Calculated properties

Compound, Method, Remark, Result, experiment
amorphous Hf1O1.71N0.19 on InGaAs2, r2SCAN with hybrid band edges, a learned potential made the glass; this method failed its lab check, ΔE_c (Hf1O1.71N0.19 relative to InGaAs2) 2.69 eV; ΔE_v (InGaAs2 relative to Hf1O1.71N0.19) 2.085 eV, -
Rh2P on diamond(001), r2SCAN with HSE06 band edges, this method failed its lab check, Schottky barrier to the conduction band 4.54 eV; Schottky barrier to the valence band 0.75 eV, -
Co2FeAl(100)/KMgF3(100), r2SCAN+rVV10 with HSE06 band edges, this method failed a lab check: a barrier's change between two metals on one substrate, Schottky barrier to the conduction band 3.20 eV; Schottky barrier to the valence band 6.60 eV, -
"MoSi2–Si(111) interface, with interfacial N", r2SCAN with HSE06 band edges, this method failed its lab check, Schottky barrier to the conduction band 0.68 eV; Schottky barrier to the valence band 0.43 eV, -
Ti2Pd3 on AlGaAs2(001), r2SCAN with HSE06 band edges, this method failed its lab check, Schottky barrier to the conduction band 0.98 eV; Schottky barrier to the valence band 0.76 eV, -
K(110) deposited on BaF2(111), r2SCAN+rVV10 with HSE06 band edges, -, Schottky barrier to the conduction band 1.36 eV, -
VGe2–ZnO(0001) interface, r2SCAN with HSE06 band edges, this method failed its lab check, Schottky barrier to the conduction band -0.51 eV; Schottky barrier to the valence band 3.01 eV, -
Al(111)/SrGeO3(10-1), r2SCAN+rVV10 with HSE06 band edges, this method failed a lab check: a barrier's change between two metals on one substrate, Schottky barrier to the conduction band 0.52 eV; Schottky barrier to the valence band 4.75 eV, -
NbRh–β-Ga2O3(100) interface, r2SCAN with HSE06 band edges, this method failed its lab check, Schottky barrier to the conduction band 0.41 eV; Schottky barrier to the valence band 3.78 eV, -
monolayer MoTe2 on NbN(100), r2SCAN+rVV10 with HSE06 band edges, "this method failed a lab check: a barrier's change between two contacts, against spectra", Schottky barrier to the conduction band 0.266 eV; Schottky barrier to the valence band 1.11 eV, -
TiN–CdS(000-1) interface, r2SCAN with HSE06 band edges, this method failed a lab check: a barrier's change between two contacts on one III–V crystal; this method failed a lab check: a barrier's change between two nitrides or other such compounds on Si or Ge, Schottky barrier to the conduction band 0.28 eV; Schottky barrier to the valence band 1.89 eV, -
TiTc(100)/ZnAl2Te4(100), r2SCAN+rVV10 with HSE06 band edges, this method failed a lab check: a barrier's change between two metals on one substrate, Schottky barrier to the conduction band 1.06 eV; Schottky barrier to the valence band 1.14 eV, -
MoN–Si(110) interface, r2SCAN with HSE06 band edges, this method failed its lab check, Schottky barrier to the conduction band 0.37 eV; Schottky barrier to the valence band 0.75 eV, -
In(101)/Ge(100), r2SCAN+rVV10 with HSE06 band edges, this method failed a lab check: a barrier's change between two metals on one substrate, Schottky barrier to the conduction band 0.71 eV; Schottky barrier to the valence band -0.04 eV, "In on Ge: Schottky barrier for electrons = 0.64 eV (300 K, n-type)"
TaSb2(10-1)/SrIn2O4(100), r2SCAN+rVV10 with HSE06 band edges, this method failed a lab check: a barrier's change between two metals on one substrate, Schottky barrier to the conduction band 0.93 eV; Schottky barrier to the valence band 2.56 eV, -
Pm-3m NdHg(100) on Pmc21 ScAlN2(010) [wurtzite (10-10)], r2SCAN+rVV10 with HSE06 band edges, this method failed a lab check: a barrier's change between two metals on one substrate; 4f levels left out, Schottky barrier to the conduction band 1.16 eV; Schottky barrier to the valence band 3.05 eV, -